Calculated properties

According to PBEsol+DMFT, a Si dopant on a Sb site in half-Heusler RuZrSb (1/8 substitution) has a largest long-lived d-shell local moment in the paramagnetic state of 0.151 Bohr magnetons and an instantaneous d-shell moment (maximum over sites) of 1.458 Bohr magnetons.
According to r²SCAN, the (001) surface of Ba2Se3 in P-1 (13.0 Å film) has an average distance from each atom to its closest neighbor of 2.925 Å, a film thickness (nucleus to nucleus) of 10.86 Å and a shortest interatomic distance of 2.453 Å.
According to PET-MAD-S 1.6 (machine-learned potential), a neutral Cu-on-Pt antisite in PtCu2Al in C2/m (36-atom cell, from the pure elements) has a ΔEf of 1.25 eV.
At the PBEsol+D3(BJ) level, a Sb dopant on a Te site in Na₃TeH in No. 194 (1/6 substitution) shows a M_tot per cell of 1 Bohr magnetons and a maximum spin magnetic moment on a single atom of 0.540 Bohr magnetons.
According to DD-r2SCANH, a neutral Ge-on-As antisite in BaGeAs₂O₈ in No. 12 (36-atom simulation cell) (remark: doubtful) has a computed maximum gap around the Fermi energy of 4.490 eV.
At the LDA level, a nanosheet of VTeI in No. 11 (thickness 1 layer) shows a maximum spin magnetic moment on a single atom of 1.872 Bohr magnetons.
At the mBEEF level, a (11-20)-oriented Y₂SiSe surface in No. 166 (thickness t = 6.1 Å) shows a WF of 3.77 eV.
At the r²SCAN level, a (10-10)-oriented ZnRuLa surface in No. 189 (thickness t = 6.0 Å) shows a computed VBM–CBM gap of 0.00 eV.
At the MS2 level, Al₃Ga₂N₅ in No. 44 (remark: doubtful) shows a mh* (harmonic average over directions) of 0.854 m_e.
According to PBEsol, a neutral vacant Cr site (site 1 of 2) in Cr₂AgScO₈ in No. 119 (36-atom supercell, referenced to the pure elements) (remark: doubtful) has a ΔEf of 9.68 eV.
At the PBEsol level, Al₃AgFe₂ in No. 123 shows a near-Fermi-level density of states (DOS, window half-width ≈ 0.2 eV) of 0.774 states/eV per atom, a near-EF spin polarization of -50.53 %, a modulus of rigidity (Hill average) of 73.65 GPa, a Hill-averaged Young's modulus of 189.8 GPa, an elastic stiffness constant C11 of 252.5 GPa and an elastic stiffness constant C12 of 118.7 GPa.
According to r2SCAN+rVV10, a neutral vacant O site (site 4 of 4) in Sn₃CdO₄ in No. 11 (32-atom simulation cell) has a mean outward NN displacement Δr around the defect of 0.009 Å and a maximum atomic displacement in the host lattice of 0.133 Å.
At the HSE06 level, a Sn dopant on an In site (site 2 of 2) in Ga₅In₂P₇ in No. 8 (1/4 substitution) (remark: doubtful: it includes the strain energy of another functional's geometry) shows a substitutional energy of 1.70 eV.
At the PBEsol level, Zn substituting for Tl in ThTl2Au2Te4 in C2/m (1 in 8) shows an a-axis lattice constant of 17.00 Å, a b-axis lattice constant of 4.570 Å, a cell length c of 8.214 Å and a per-atom volume change ΔV/V0 of 0.150 %.
According to PBEsol, a (110)-oriented Ir₂HfMg surface in No. 225 (thickness t = 8.9 Å) (remark: doubtful) has a near-Fermi-level density of states (DOS, window half-width ≈ 0.2 eV) of 0.409 states/eV per atom.
According to rVV10, a nanosheet of MoWS₃Se in No. 26 (thickness 1 layer) (remark: doubtful) has an ionization energy of 6.01 eV.
According to HSE12s+SOC, a (11-20)-oriented Ga₃InN₂As₂ surface in No. 160 (thickness t = 9.1 Å) has an EA of 4.38 eV.
According to r²SCAN, a (101)-oriented BiCu₂Sc₂ surface in No. 127 (thickness t = 5.0 Å) has a near-Fermi-level density of states (DOS, window half-width ≈ 0.2 eV) of 0.873 states/eV per atom.
According to HSE06, double perovskite YSr₂SbO₆ has a computed maximum gap around the Fermi energy of 5.851 eV and a computed highest occupied to lowest unoccupied eigenvalue gap of 5.851 eV.
According to r²SCAN, a neutral interstitial H atom in Ir₄TiLa₂Ge₃ in No. 115 (30-atom simulation cell) has a near-Fermi-level density of states (DOS, window half-width ≈ 0.4 eV) of 0.620 states/eV per atom.
At the HSE12s level, a (100)-oriented Sn₂NiMg surface in No. 65 (thickness t = 9.2 Å) shows a computed VBM–CBM gap of 0.00 eV.
According to PBEsol, Ni₈Rh₄WNb₃ in No. 139 has a near-Fermi-level density of states (DOS, window half-width ≈ 0.4 eV) of 0.824 states/eV per atom, a modulus of rigidity (Hill average) of 114.3 GPa, a Hill-averaged Young's modulus of 298.4 GPa, a frequency of the highest optical mode at Γ in the computed cell of 261.4 cm^-1, a WRhNi₂–NbRhNi₂ mixing energy (P4/mmm endmembers as reference) of 3.467 meV/atom and a ν (Hill average) of 0.305.
At the r2SCAN+rVV10 level, a Fe dopant on a Cr site in Cu₂Ni₅Cr in No. 139 (1/4 substitution) shows a near-Fermi-level density of states (DOS, window half-width ≈ 0.4 eV) of 0.871 states/eV per atom, a near-EF spin polarization of -15.06 %, a M_tot per cell of 20.41 Bohr magnetons and a maximum spin magnetic moment on a single atom of 3.224 Bohr magnetons.
According to r2SCAN+D4, a neutral vacant Cd site (site 3 of 4) in Zn₃Cd₄Te₇ in No. 44 (28-atom simulation cell) has a computed maximum gap around the Fermi energy of 1.331 eV and a computed highest occupied to lowest unoccupied eigenvalue gap of 0.000 eV.
According to r²SCAN, Mg6Ga5N in R-3c has an a-axis lattice constant of 6.546 Å and a cell length c of 34.78 Å.
According to LDA, a Si dopant on a Ga site (site 1 of 2) in Al₃Ga₄P₇ in No. 44 (1/8 substitution) (remark: doubtful: it includes the strain energy of another functional's geometry) has a substitutional energy of 1.24 eV.
According to HSE06, S substituting for P (site 2 of 4) in InGa3P3As in Cm (1 in 12) has a computed maximum gap around the Fermi energy of 1.665 eV and a computed highest occupied to lowest unoccupied eigenvalue gap of 0.000 eV.
At the r²SCAN level, Ga₄Mn₂MoTa₅C₄ in No. 156 (mid pair) shows a near-Fermi-level density of states (DOS, window half-width ≈ 0.4 eV) of 0.361 states/eV per atom, a near-EF spin polarization of -17.71 %, a M_tot per cell of 11.3 Bohr magnetons and a maximum spin magnetic moment on a single atom of 3.017 Bohr magnetons.
At the r²SCAN level, a Cd dopant on an In site in In₂ZnAg₉ in No. 123 (1/4 substitution) shows an a-axis lattice constant of 4.158 Å, a cell length c of 12.25 Å, a mean distance between the dopant and its 12 nearest neighbours of 2.945 Å and a per-atom volume change ΔV/V0 of -0.390 %.
At the LDA level, the (100) surface of VPtGa in I4mm (9.7 Å film) shows a near-Fermi-level density of states (DOS, window half-width ≈ 0.2 eV) of 0.614 states/eV per atom.
At the PBEsol level, CuMgP in No. 129 shows a computed highest occupied to lowest unoccupied eigenvalue gap of 0.083 eV.
According to HSE06, a neutral vacant Au site (14-fold site) in SnCuAu₄Mg₂ in No. 166 (32-atom simulation cell) has a near-Fermi-level density of states (DOS, window half-width ≈ 0.4 eV) of 0.245 states/eV per atom.